First-principles data

Within PBE+D3(BJ), PbZnSeTe (R3m) is found to have a calculated widest DOS gap near the Fermi level EF of 0.601 eV and a calculated energy of the lowest unoccupied state relative to the highest occupied state of 0.601 eV.
An ultrathin sheet of moly disulfide was studied in r2SCAN, where its calculated widest DOS gap near the Fermi level EF equals 1.679 eV and its calculated energy of the lowest unoccupied state relative to the highest occupied state equals 1.679 eV.